crystal	space group	case	method	remark	result
KPdH	Cmcm	(100) surface, 5.4 Å film	DFT-LDA	-	ionisation energy 3.19 eV
orthorhombic Ca5Ga2Al	No. 69	neutral Ca vacancy (V_Ca) (8-fold site), 32 atoms per supercell	r²SCAN-L	-	density of states within about 0.4 eV of the Fermi energy 0.831 states/eV per atom
tetragonal ScZr9In2	No. 123	-	r²SCAN+SOC	-	density of states within about 0.4 eV of the Fermi energy 1.043 states/eV per atom
cubic TiTa6W	No. 200	-	r²SCAN	-	computed E_gap 0.00 eV
rhombohedral HfPt2S6	No. 148	Bi-for-Hf substitution (Bi_Hf), substitution level 1/4	HLE17	doubtful	net μ_spin per cell 0.981 Bohr magnetons
rhombohedral ScZrP2	No. 166	Ta-for-Zr substitution (Ta_Zr), substitution level 1/7	PET-OMat-S (machine-learned potential)	-	ΔE_sub 1.74 eV
matlockite-type GdOCl	-	S-for-Cl substitution (S_Cl), substitution level 1/8	SOGGA	doubtful: it includes the strain energy of another functional's geometry	ΔE_sub 2.93 eV
orthorhombic Zr2TiPt4Si4	No. 71	-	SCAN+rVV10	-	density of states within about 0.4 eV of the Fermi energy 0.307 states/eV per atom; alloy formation enthalpy from the Immm parent compounds Zr3Pt4Si4 and Ti3Pt4Si4 43.28 meV atom⁻¹